- β-SiC, Pt at the Si position, 3C polytype, charge +1, spin 1/2, about C1 symmetry, nucleus: Si with 4 C at 1.88 Å, 3.1 Å from the atom with the most spin: r2SCAN on HSE06 geometries (remark: the isotropic part lacks core polarization) isotropic hyperfine constant a(²⁹Si) 13.7 MHz, anisotropic part b of the silicon-29 hyperfine interaction (where A∥ = a + 2b) 0.36 MHz